Computed values

crystal	space group	method	magnetization M [μB per atom]
orthorhombic AgAlSe$_{2}$	Pna2$_{1}$, no. 33	r²SCAN+rVV10	0.00
hexagonal CaAl$_{2}$C$_{2}$	P6$_{3}$/mmc, no. 194	r2SCAN	0.00
orthorhombic TiNbB$_{4}$	Immm, no. 71	r2SCAN	0.00
tetragonal HgGaAlGeAs$_{4}$	I$\bar{4}$, no. 82	r2SCAN	0.00
Hg$_{2}$Ta$_{2}$O$_{7}$ pyrochlore	-	HSE06	0.00
hexagonal WSeS	P$\bar{6}$m2, no. 187	HSE06+D3	0.00
LiSnB6	Cmce	r²SCAN+rVV10	0.00
monoclinic Hf$_{3}$Sn$_{5}$S$_{12}$	Pm, no. 6	r²SCAN+rVV10	0.00
cubic Zr$_{6}$Ta$_{2}$Ir$_{5}$Ag$_{3}$Sn$_{6}$Ge$_{2}$	I$\bar{4}$3m, no. 217	HSEsol	0.00
monoclinic ZnSn$_{2}$Cl$_{6}$	C2/c, no. 15	r2SCAN	0.00
monoclinic BeGe$_{4}$O$_{9}$	C2/m, no. 12	HSE06	0.00
monoclinic MgZr$_{2}$N$_{3}$	C2/m, no. 12	r2SCAN	0.00